First-principles data

PrPm3Sm2N6 (C2/m) / DFT (r2SCAN) / mean atomic volume 16.6 Å^3/atom
Ni7Rh3 (C2/m) / DFT (r2SCAN) / mean atomic volume 11.7 Å^3/atom
Cs2Li2NiF6 (C2/m) / r2SCAN+U / mean atomic volume 14.8 Å^3/atom
W2RuIr (Pmma) / DFT (r2SCAN) / mean atomic volume 14.8 Å^3/atom
CaLa2SnO6 (R-3) / DFT (r2SCAN) / mean atomic volume 14.5 Å^3/atom
KNa2MnCl6 (P1) / r2SCAN+U+rVV10 / mean atomic volume 25.4 Å^3/atom
Ag14Sn2Te9 (P-1) / r2SCAN+rVV10 / mean atomic volume 25.8 Å^3/atom
CuCrZrS4 (P2) / DFT (r2SCAN) / mean atomic volume 18.7 Å^3/atom
AgCu3Co4O12 (Im-3) / r2SCAN+U / mean atomic volume 8.9 Å^3/atom
La3Ag3In8 (Immm) / DFT (r2SCAN) / mean atomic volume 25.0 Å^3/atom
La6NiRu2Cl3 (C2/m) / r2SCAN+rVV10 / mean atomic volume 27.2 Å^3/atom
RuGa2Al6 (P-62m) / DFT (r2SCAN) / mean atomic volume 15.8 Å^3/atom
Ca2RhRuO6 (P2_1/c) / DFT (r2SCAN) / mean atomic volume 11.3 Å^3/atom
ZrV2Ga4 (I4/mmm) / DFT (r2SCAN) / mean atomic volume 15.5 Å^3/atom
LaPdCu4 (F-43m) / DFT (r2SCAN) / mean atomic volume 15.4 Å^3/atom
InBi4 (C2/m) / r2SCAN+rVV10 / mean atomic volume 33.6 Å^3/atom